formula & symmetry & method & elastic shear modulus [GPa] & Young's modulus of elasticity [GPa] \\
\hline
Co4HfGe2 & P4_2/mnm & r2SCAN meta-GGA & 65 & 172 \\
PdNdAs & P6_3/mmc & r2SCAN meta-GGA & 43 & 115 \\